* MgZrRh₂ (Fm3̄m, No. 225): DFT-r2SCAN calculated band gap 0.00 eV
* RbK4Pu3O12 (Im-3m): DFT-HSE06 calculated band gap 2.23 eV
* Zr3RuIr2Ga3 (P-62m): DFT-r2SCAN calculated band gap 0.00 eV
* BaMn₃O₆ (C2/m, No. 12): DFT-HSE06 calculated band gap 0.00 eV
* La₂AgAlS₅ (Cmc2₁, No. 36): DFT-HSE06 calculated band gap 2.19 eV
* calcium tetraborate (Pmn2₁, No. 31): GW (G0W0 from r2SCAN) calculated band gap 10.66 eV
* RbTmMo₂O₈ (C2/c, No. 15): DFT-HSE06 (remark: 4f levels left out) calculated band gap 4.56 eV
* CaRu₂Ge₂B (P4/mmm, No. 123): DFT-r2SCAN calculated band gap 0.00 eV
* Nb₅Si₄ (P4₁2₁2, No. 92): DFT-r2SCAN calculated band gap 0.00 eV
* Fr₂KCdF₆ (Fm3̄m, No. 225): DFT-HSE06 calculated band gap 0.28 eV
* GdAt₂Cl (C2/m, No. 12): DFT-HSE06 calculated band gap 3.20 eV
* Fr₃Li₂F₅ (Fmm2, No. 42): DFT-HSE06 calculated band gap 6.80 eV